Calculated properties

As$_{4}$MgSn$_{2}$Zn in I$\bar{4}$
functional: r2SCAN+rVV10
electron DOS mass m$_{de}$: 0.058 m₀
effective density of states for electrons at T = 300 K: 3.5e+17 cm⁻³
energy offset of the second conduction band from the first: 0.87 eV
hole effective mass m$_{h}$*: 0.45 m₀
hole density-of-states effective mass: 0.89 m₀
VB effective density of states at 300 K: 2.1e+19 cm⁻³

CeLaNa2F8 in #119
functional: r2SCAN+U
electron DOS mass m$_{de}$: 21 m₀
effective density of states for electrons at T = 300 K: 2.4e+21 cm⁻³
spacing of the two lowest conduction bands in the spin channel of the CBM: 0.02 eV
absolute energy difference between the majority- and minority-spin conduction band edges: 0.85 eV
hole density-of-states effective mass: 32 m₀
VB effective density of states at 300 K: 4.4e+21 cm⁻³

Cl$_{6}$CsMnY in P312
functional: r2SCAN+U+rVV10
electron DOS mass m$_{de}$: 6.3 m₀
effective density of states for electrons at T = 300 K: 4e+20 cm⁻³
spacing of the two lowest conduction bands in the spin channel of the CBM: 0.01 eV
absolute energy difference between the majority- and minority-spin conduction band edges: 0.05 eV
hole effective mass m$_{h}$*: 12 m₀
hole density-of-states effective mass: 9.6 m₀

C3H7N2NaO5 in P212121
functional: r2SCAN+rVV10
electron DOS mass m$_{de}$: 7.6 m₀
effective density of states for electrons at T = 300 K: 5.3e+20 cm⁻³
energy offset of the second conduction band from the first: 0.00 eV
hole effective mass m$_{h}$*: 3.7 m₀
hole density-of-states effective mass: 6.0 m₀
VB effective density of states at 300 K: 3.7e+20 cm⁻³

Ho$_{3}$InS$_{6}$ in Pnnm
functional: DFT-r2SCAN
electron DOS mass m$_{de}$: 0.66 m₀
effective density of states for electrons at T = 300 K: 1.4e+19 cm⁻³
energy offset of the second conduction band from the first: 0.00 eV
hole effective mass m$_{h}$*: 1.2 m₀
hole density-of-states effective mass: 1.3 m₀
VB effective density of states at 300 K: 3.5e+19 cm⁻³

Na$_{4}$Pm$_{3}$PuS$_{8}$ in R$\bar{3}$m
functional: DFT-r2SCAN
electron DOS mass m$_{de}$: 9.0 m₀
effective density of states for electrons at T = 300 K: 6.8e+20 cm⁻³
spacing of the two lowest conduction bands in the spin channel of the CBM: 0.03 eV
absolute energy difference between the majority- and minority-spin conduction band edges: 0.42 eV
hole density-of-states effective mass: 12 m₀
VB effective density of states at 300 K: 1.1e+21 cm⁻³

Ba$_{4}$La$_{2}$Nb$_{2}$O$_{18}$Ti$_{3}$ in R$\bar{3}$m
functional: DFT-r2SCAN
electron DOS mass m$_{de}$: 2.5 m₀
effective density of states for electrons at T = 300 K: 1e+20 cm⁻³
energy offset of the second conduction band from the first: 0.01 eV
hole effective mass m$_{h}$*: 4.1 m₀
hole density-of-states effective mass: 5.7 m₀
VB effective density of states at 300 K: 3.4e+20 cm⁻³

K2GeTeS2 in C2/m
functional: r2SCAN+rVV10
electron DOS mass m$_{de}$: 0.95 m₀
effective density of states for electrons at T = 300 K: 2.3e+19 cm⁻³
energy offset of the second conduction band from the first: 0.80 eV
hole effective mass m$_{h}$*: 1.2 m₀
hole density-of-states effective mass: 1.2 m₀
VB effective density of states at 300 K: 3.2e+19 cm⁻³

AlAsS3 in C2/m
functional: r2SCAN+rVV10
electron DOS mass m$_{de}$: 1.4 m₀
effective density of states for electrons at T = 300 K: 4.4e+19 cm⁻³
energy offset of the second conduction band from the first: 0.06 eV
hole effective mass m$_{h}$*: 1.1 m₀
hole density-of-states effective mass: 4.7 m₀
VB effective density of states at 300 K: 2.6e+20 cm⁻³

Co$_{3}$(PO$_{4}$)$_{2}$·8H$_{2}$O in C2/m
functional: r2SCAN+U+rVV10
electron DOS mass m$_{de}$: 16 m₀
effective density of states for electrons at T = 300 K: 1.7e+21 cm⁻³
spacing of the two lowest conduction bands in the spin channel of the CBM: 1.00 eV
absolute energy difference between the majority- and minority-spin conduction band edges: 0.37 eV
hole effective mass m$_{h}$*: 8.0 m₀
intralayer hole effective mass: 5.3 m₀

CsF$_{6}$LiNb in P312
functional: DFT-r2SCAN
electron DOS mass m$_{de}$: 19 m₀
effective density of states for electrons at T = 300 K: 2e+21 cm⁻³
spacing of the two lowest conduction bands in the spin channel of the CBM: 0.00 eV
absolute energy difference between the majority- and minority-spin conduction band edges: 0.46 eV
hole density-of-states effective mass: 26 m₀
VB effective density of states at 300 K: 3.4e+21 cm⁻³

O$_{12}$Rb$_{2}$SnW$_{3}$ in C2
functional: DFT-r2SCAN
electron DOS mass m$_{de}$: 6.5 m₀
effective density of states for electrons at T = 300 K: 4.1e+20 cm⁻³
energy offset of the second conduction band from the first: 0.49 eV
hole effective mass m$_{h}$*: 5.8 m₀
hole density-of-states effective mass: 12 m₀
VB effective density of states at 300 K: 1.1e+21 cm⁻³

O$_{4}$TaTl in P2/c
functional: DFT-r2SCAN
electron DOS mass m$_{de}$: 0.97 m₀
effective density of states for electrons at T = 300 K: 2.4e+19 cm⁻³
energy offset of the second conduction band from the first: 0.44 eV
hole effective mass m$_{h}$*: 1.7 m₀
hole density-of-states effective mass: 3.8 m₀
VB effective density of states at 300 K: 1.9e+20 cm⁻³

hexagonal O$_{2}$SY$_{2}$
functional: DFT-r2SCAN
electron DOS mass m$_{de}$: 1.1 m₀
effective density of states for electrons at T = 300 K: 2.9e+19 cm⁻³
energy offset of the second conduction band from the first: 2.03 eV
hole effective mass m$_{h}$*: 1.1 m₀
hole density-of-states effective mass: 3.1 m₀
VB effective density of states at 300 K: 1.4e+20 cm⁻³

CeCsSSe in P$\bar{6}$m2
functional: r2SCAN+rVV10
electron DOS mass m$_{de}$: 1.4 m₀
effective density of states for electrons at T = 300 K: 4.1e+19 cm⁻³
spacing of the two lowest conduction bands in the spin channel of the CBM: 0.07 eV
absolute energy difference between the majority- and minority-spin conduction band edges: 0.14 eV
hole effective mass m$_{h}$*: 43 m₀
hole density-of-states effective mass: 21 m₀

O$_{3}$RhSr$_{2}$ in Immm
functional: DFT-r2SCAN
electron DOS mass m$_{de}$: 4.1 m₀
effective density of states for electrons at T = 300 K: 2.1e+20 cm⁻³
spacing of the two lowest conduction bands in the spin channel of the CBM: 0.15 eV
hole effective mass m$_{h}$*: 0.80 m₀
hole density-of-states effective mass: 4.7 m₀
VB effective density of states at 300 K: 2.5e+20 cm⁻³

O$_{8}$SV$_{2}$ in Pnma
functional: r2SCAN+rVV10
electron DOS mass m$_{de}$: 2.8 m₀
effective density of states for electrons at T = 300 K: 1.2e+20 cm⁻³
energy offset of the second conduction band from the first: 0.00 eV
hole effective mass m$_{h}$*: 5.2 m₀
hole density-of-states effective mass: 4.7 m₀
VB effective density of states at 300 K: 2.6e+20 cm⁻³

C$_{9}$H$_{7}$N$_{3}$O in C2/c
functional: r2SCAN+rVV10
electron DOS mass m$_{de}$: 5.3 m₀
effective density of states for electrons at T = 300 K: 3.1e+20 cm⁻³
energy offset of the second conduction band from the first: 0.00 eV
hole effective mass m$_{h}$*: 26 m₀
hole density-of-states effective mass: 15 m₀
VB effective density of states at 300 K: 1.5e+21 cm⁻³

GaLu$_{5}$S$_{9}$ in P$\bar{1}$
functional: DFT-r2SCAN
electron DOS mass m$_{de}$: 0.88 m₀
effective density of states for electrons at T = 300 K: 2.1e+19 cm⁻³
energy offset of the second conduction band from the first: 0.06 eV
hole effective mass m$_{h}$*: 0.94 m₀
hole density-of-states effective mass: 1.1 m₀
VB effective density of states at 300 K: 2.7e+19 cm⁻³

FeO$_{4}$Ta in Cmm2
functional: r2SCAN+U
electron DOS mass m$_{de}$: 4.4 m₀
effective density of states for electrons at T = 300 K: 2.3e+20 cm⁻³
spacing of the two lowest conduction bands in the spin channel of the CBM: 0.02 eV
absolute energy difference between the majority- and minority-spin conduction band edges: 0.29 eV
hole effective mass m$_{h}$*: 1.5 m₀
hole density-of-states effective mass: 3.3 m₀

Ba$_{2}$CuP$_{3}$Zn$_{2}$ in P6$_{3}$/mmc
functional: DFT-r2SCAN
electron DOS mass m$_{de}$: 1.5 m₀
effective density of states for electrons at T = 300 K: 4.6e+19 cm⁻³
energy offset of the second conduction band from the first: 0.00 eV
hole effective mass m$_{h}$*: 0.43 m₀
hole density-of-states effective mass: 0.95 m₀
VB effective density of states at 300 K: 2.3e+19 cm⁻³

Br$_{2}$FPu in P6$_{3}$/mmc
functional: r2SCAN+rVV10
electron DOS mass m$_{de}$: 22 m₀
effective density of states for electrons at T = 300 K: 2.5e+21 cm⁻³
spacing of the two lowest conduction bands in the spin channel of the CBM: 0.00 eV
absolute energy difference between the majority- and minority-spin conduction band edges: 1.56 eV
hole effective mass m$_{h}$*: 20 m₀
hole density-of-states effective mass: 16 m₀

BrCl$_{5}$HfRb$_{2}$ in I4mm
functional: r2SCAN+rVV10
electron DOS mass m$_{de}$: 5.7 m₀
effective density of states for electrons at T = 300 K: 3.4e+20 cm⁻³
energy offset of the second conduction band from the first: 0.00 eV
hole effective mass m$_{h}$*: 1.6 m₀
hole density-of-states effective mass: 3.7 m₀
VB effective density of states at 300 K: 1.8e+20 cm⁻³

C$_{15}$H$_{12}$N$_{2}$O$_{6}$ in P$\bar{1}$
functional: r2SCAN+rVV10
electron DOS mass m$_{de}$: 8.7 m₀
effective density of states for electrons at T = 300 K: 6.4e+20 cm⁻³
energy offset of the second conduction band from the first: 0.01 eV
hole effective mass m$_{h}$*: 17 m₀
hole density-of-states effective mass: 9.6 m₀
VB effective density of states at 300 K: 7.5e+20 cm⁻³